DFT results

Mn$_{5}$Co$_{6}$Ge(100) surface (Immm)
functional: r2SCAN
work function: 4.41 eV

bilayer calcium ruthenate (I4/mmm)
functional: r2SCAN
shear modulus: 76 GPa
Young's modulus: 197 GPa

CaMgBi (P4/nmm)
functional: r2SCAN+rVV10
shear modulus: 18 GPa
Young's modulus: 47 GPa

Ag$_{2}$Ga$_{2}$SeS$_{3}$ (C2), Ag on the Ga site
functional: the study of a defect (r2SCAN, against HSE06's band edges)
defect's formation energy in mid-gap, under the growth that favours it: 1.22 eV
defect's formation energy in mid-gap on its cheapest site, under the growth that favours it: 1.22 eV